DFT results

According to rev-vdW-DF2, the reaction Al(CH3CH(CH2)CH3)2* → Al(CH3CH(CH2)CH3)* + CH3CH(CH2)CH3* on Al/Rh-terminated RhAl(110) (remark: this method puts whole depositions too far uphill) has a reaction energy E_rxn, non-interacting separate adsorbates of 0.01 eV.
At the r2SCAN+rVV10 level, HNEtMe adsorbed on amorphous Al2O3 with 7.2 OH per nm² (adsorbed without dissociation, 0.90/nm²) (remark: one small patch, and a learned potential made the glass; the surface is metastable, as it has a lower form) shows a slab deformation energy of 0.60 eV, a distortion energy of the adsorbate, E_dist,ads of 0.13 eV, an interaction energy between the distorted adsorbate and distorted surface of -2.23 eV and an E_ads,nl (nonlocal dispersion part of the adsorption energy) of -0.32 eV.
According to RPBE//rev-vdW-DF2, HCHO(ad) on a Ru(0001) slab preloaded with 1.9 C5H4Et groups per nm² (slab area 1.59 × 10⁻¹⁴ cm² per cell) (remark: the same calculation in rev-vdW-DF2 missed its lab check on clean surfaces) has an energy of adsorption (negative = exothermic) of -0.48 eV.
According to HSE06-D3(BJ)//r2SCAN+rVV10 with a CCSD(T) cluster correction, the reaction GeCl2(g) + Cl* → GeCl3* (insertion in a surface bond) at a surface Si atom on chlorine-covered Si(001) with a (2×1) reconstruction (simulation box cross-sectional area: 2.36 nm2) (remark: not checked against measurements) has a binding energy of the reactant to the surface (negative if bound) of -0.37 eV and a product energy relative to the isolated reactants of -0.36 eV.
According to optB88-vdW//rev-vdW-DF2, the reaction Ru(Me-amd)2(CO)2(g) + 2 SiH3Cl(g) → RuSi(s) + 2 CH3NCCH2(g) + SiCl2(g) + 2 HCN(g) + 2 CO(g) + 6 H2(g) (Me-amd: N,N'-dimethylacetamidinate) (remark: this method missed its lab check, putting depositions too far uphill) has a reaction energy from total electronic energies of 9.00 eV, a reaction free energy ΔG(T = 200 °C, p_i = 1 bar for each gas) of 1.14 eV, a reaction free energy ΔG(T = 300 °C, p_i = 1 bar for each gas) of -0.24 eV and a reaction free energy ΔG(T = 400 °C, p_i = 1 bar for each gas) of -1.63 eV.
According to r2SCAN on PBEsol geometries, a random distribution of aluminum vacancies in Cu3Al (space group #59) (c = 6.2/100 per lattice site, or 25% relative to Al sites only) has an approximate percentage of the projected density of states at E_F on Al atoms of 8 % and an approximate percentage of the projected density of states at E_F on Cu atoms of 92 %.
At the ωB97X-D3(BJ) level, gaseous SnH2(NH3)⁺ (doublet, cation of: amminedihydridotin) shows a Sn Hirshfeld charge of 0.62 e, a Hirshfeld atomic charge of each terminal H bound to the Sn centre of -0.03 e, a Hirshfeld partial charge of the ammonia ligand of 0.43 e, an unpaired spin population on tin from Hirshfeld analysis of 0.77, a Hirshfeld N_α − N_β for each terminal H on the central Sn of 0.09 and a Hirshfeld spin population ρ_s(NH₃) of 0.04.
At the optB88-vdW//rev-vdW-DF2 level, the splitting of surface-bound HCHO into surface-bound CH2 and one oxygen adatom on the molybdenum/silicon-terminated (110) face of tetragonal MoSi2 (remark: the same calculation in rev-vdW-DF2 missed its lab check) shows an activation energy from the adsorbed reactant of 0.75 eV and a transition-state energy relative to the gas-phase reactant of -1.15 eV.
According to HSE06 on r2SCAN geometries, an O atom (bonded to 2 In, 1 Ga and 1 Zn; 2.53 Å from the defect) at an O vacancy holding one H (charge -1; as H on metal; the missing O was bonded to 2 In and 2 Ga; nearest metals In at 2.0 Å, In at 2.3 Å, Ga at 2.3 Å, Ga at 2.3 Å and In at 2.9 Å) in amorphous 3:2:1 indium-gallium-zinc oxide (remark: such values missed their lab check; a learned potential made the glass; it may ionize in a larger cell; metals trap two of the electrons, and in HSE06 such forms are almost never as stable as charge +1) has a ¹⁷O quadrupolar coupling constant C_Q of 2.43 MHz.
At the r2SCAN on r2SCAN+rVV10 geometries level, the reaction Si-CH3 + H2S → Si-SH + CH4 of one molecule with one Si-CH3 bond in hydrogenated amorphous silicon carbonitride (SiCN:H) with 39% H (modelled as Si36N22C28H54) (lowest found in a search over such bonds) (remark: barely checked against measurements; the glass is a bond-switching model; probably about 0.2 eV too low, to judge by coupled cluster on molecules; a higher saddle may lie on the way) shows a saddle-point energy (isolated molecule + pristine glass taken as zero) of 1.63 eV.
According to B3LYP-D4/C-PCM, the third transition state in the aqueous oxidation of the Ge-Si bond of Ge(OH)3-SiH3 (a cluster model of SiGe) by H2O2 (3 further explicit waters, etchant at 1 mol/L, multistep oxidation; at this point: Si-O forms and H transfer) has an interatomic distance r(Ge-Si) for the bond to the departing group of 4.656 Å and a magnitude of the imaginary vibrational frequency of 677 cm^-1.
According to RPBE//r2SCAN+rVV10, the removal of one surface atom as CF4(g) on 4H-SiC(0001), with one H on each top Si atom, after replacing 9.2 H per nm² by F (periodic surface cell, 0.98 nm² in area) (remark: not checked against measurements; a rebuilt layer, which a real surface needn't reach; an upper bound; on the hexagonally stacked one of this polytype's two terraces) has a lowest-energy removal cost among the sites examined, any ligands taken off the surface of 13.06 eV.
According to HSE06 on r2SCAN+rVV10 geometries, a free-standing (100) film of 6 cation layers cut from brookite (Pbca) TiO2 (indexed on a 9.2 × 5.4 × 5.1 Å cell, with 1 × (O replaced by NH) on each face per 28 Å² cell) (remark: not checked against measurements; these methods wrongly put other TiO2 phases below rutile) has an energy relative to the bulk rutile (P42/mnm) phase and free NH3 and H2O at 0 K of 430.2 meV per cation and an energy of the bulk counterpart above bulk rutile (P42/mnm) of -41.7 meV per cation.
At the DFT (r2SCAN) level, charge-compensated Nd-doped tetragonal Hf0.5Zr0.5O2 (P42/nmc) with Nd on 12.5% of cation sites and vacancies on 3.12% of O sites (0 GPa, Hf14Zr14Nd4O62 quasirandom supercell, single configuration) (remark: not checked against measurements; the tetragonal cell is distorted, and is tetragonal only on average) shows a ⟨ε_∞⟩ of 4.82.
At the rev-vdW-DF2 level, gaseous InC9F6H16NO2 in the saturated vapor over solid In2(C7H10F6NO2)2(Me)4 (C7H10F6NO2 has SMILES COCCNCC([O-])(C(F)(F)F)C(F)(F)F) (P21/c phase, molecular solid, 2 formula units in each primitive cell) (remark: this method missed its lab check on differences between like compounds; melting and decomposition are ignored; this method overstates metal-organics' vapor pressures, on average over tenfold; this functional's sublimation energies depend on the pseudopotentials) shows a gas-phase mole fraction at the 1 Torr saturation temperature of 1.
At the B2GP-PLYP-D3(BJ)//ωB97X-D3(BJ) level, gaseous MoCp2 (name: bis(cyclopentadienyl)molybdenum) (remark: not checked against measurements) shows a vertical first electron affinity of 0.42 eV, an adiabatic electron affinity EA_ad of 0.76 eV and a vertical detachment energy of the anion of 0.83 eV.